First-principles data

orthorhombic SnInLiO$_4$ [Pmc2$_1$, #26], neutral In vacancy defect, relative to the pure elements, supercell of 28 atoms | PET-OMat-S (machine-learned potential) | formation enthalpy: 8.4 eV
rutile MnF2 [P42/mnm], O substituting for F, 1 in 16 | PBEsol | highest spin moment of any atom: 4.512 μ_B